Simulation summary

r2SCAN+D4 run on InSiTe3 (#162), nanosheet, 1 monolayer finished: hole effective mass mh* harmonically averaged over directions = 0.336 m0
HISS run on WNi2 (Immm), (110) surface, 4.2 Å film finished: D(E) averaged from about 0.2 eV below to about 0.2 eV above EF = 0.562 states/eV per atom
r²SCAN run on Li2HfZr3N6 (#8) (remark: doubtful) finished: hole effective mass mh* harmonically averaged over directions = 0.800 m0
GGA-PBEsol run on beta-PdCu, Rh substitutional on Cu, sublattice concentration 1/16 finished: energy of substitution = 1.06 eV
GGA-PBEsol run on (100) Sc6Zr2O surface (#12), 11.6 Å thick film finished: calculated electronic band gap = 0.00 eV
MGGAC run on Nb2Rh3Ni3 (#47) finished: D(E) averaged from about 0.4 eV below to about 0.4 eV above EF = 0.597 states/eV per atom
r2SCAN+rVV10 run on HfMoO4 (Cmmm), (100) surface, 10.0 Å film finished: net magnetization = 0.33 μB per atom
HSE run on (11-20) Cd2Zn3S2Te3 surface (#160), 4.2 Å thick film finished: surface energy γ = 0.17 J/m2
WC run on MgYIr4 (#216), neutral Y antisite on the Ir site, vs. pure elements, 24 atoms/cell (remark: doubtful: it includes the strain energy of another functional's geometry) finished: formation enthalpy = 0.81 eV
DFT-LDA run on NbMo3Se6Te2 (#1), Sb substitutional on Se (site 1 of 6), sublattice concentration 1/12 (remark: doubtful: the average over energy may be far from the value at the Fermi level itself, and can even change the other way) finished: D(E) averaged from about 0.4 eV below to about 0.4 eV above EF = 0.455 states/eV per atom
SG4 run on (010) Sr2NiGe2 surface (#12), 4.3 Å thick film finished: calculated electronic band gap = 0.00 eV
GGA-PBEsol run on Sc3Co2Zn3 (#157), In substitutional on Zn, sublattice concentration 1/9 finished: D(E) averaged from about 0.4 eV below to about 0.4 eV above EF = 0.797 states/eV per atom
DFT-LDA run on (11-20) CdInSbS surface (#160), 8.8 Å thick film finished: electron affinity = 4.26 eV
r²SCAN run on Cd8Zn2SeS7Te2 (#5) finished: effective mass of electrons = 0.13 m0
SevenNet-l3i5 (machine-learned potential) run on ordered MoS1.5Se0.5 (#160), P substitutional on Se (site 1 of 2), sublattice concentration 1/6 (remark: doubtful: it includes the strain energy of another functional's geometry) finished: energy of substitution = 0.64 eV
GGA-PBEsol run on HfPd2Ag (P4/mmm), (110) surface, 9.6 Å film finished: surface energy γ = 1.53 J/m2